Formula & System & Functional & Remark & Result \\
\hline
hydroxylated α-Al2O3(1-102), with 4.1 terminal OH and 4.1 bridging OH per nm² & recoil ejection of Al(OH) from the surface, kick along the outward normal to the group Al(OH) as a whole, which has 5 Al-O bonds to the surface and whose Al lies 2.26 Å below the highest atom, 1.22 nm² cell at 0 K, one trajectory after a recoil of 20.88 eV & r²SCAN molecular dynamics & - & maximum magnitude of the restoring force acting on the outgoing Al(OH) 7.12 eV/Å; Al(OH) displacement along the outward normal at peak force 1.66 angstrom; Al(OH) exit angle relative to the normal as it clears the surface 39 °; lateral KE of the ejected Al(OH) as it comes clear 1.50 eV; rotational and vibrational kinetic energy of Al(OH) on leaving the surface 0.07 eV; lattice kinetic energy as the departing Al(OH) clears the slab 3.16 eV \\
the transition state of the gas-phase abstraction Ta((CH3)3CN)(N(CH3)2)3 + CH3 → Ta((CH3)3CN)(CH3NCH2)(N(CH3)2)2 + CH4 & doublet path & ωB97X-D3(BJ) & - & abs(ν_imag) 1498 cm^-1; sum of Hirshfeld charges on the atoms of the first reactant 0.05 e; α minus β electron population on the first reactant's atoms 0.45 \\
amorphous 1:3:2 indium-gallium-zinc oxide & O atom (bonded to 2 In and 1 Ga at 1.84 to 2.25 Å), pristine, quenched model 8 & LAK on r²SCAN geometries & such values missed their lab check; a learned potential made the glass & ¹⁷O NMR quadrupolar coupling parameter C_Q 4.79 MHz \\
ligand redistribution NbCl5(g) + GeH4(g) → NbHCl4(g) + GeH3Cl(g) & - & r²SCAN-D4//ωB97X-D3(BJ) & not checked against measurements & ΔHr(T = 298 K) 48.6 kJ/mol \\